Task: estimate the SCAN result for NbBGe2 (R3m).
Answer: mean density of states in a window of roughly ±0.2 eV centred on EF 0.300 states/eV per atom and average band velocity magnitude at EF 7.174 10⁵ m/s

Q: What does GGA-PBE give for tetragonal La2CoO4 (I4/mmm) (uniaxial strain ε = +2% along [100])?
A: The mean density of states in a window of roughly ±0.2 eV centred on EF is 0.423 states/eV per atom, the degree of spin polarisation around EF is -66.20 % and the maximum site-projected spin moment is 1.786 μB.
Measurements on unstrained La2CoO4 (phase not stated) find an ordered moment of 2.9 μB (single crystal, for Co, same in both magnetic phases, not corrected for zero-point reduction, neutron diffraction).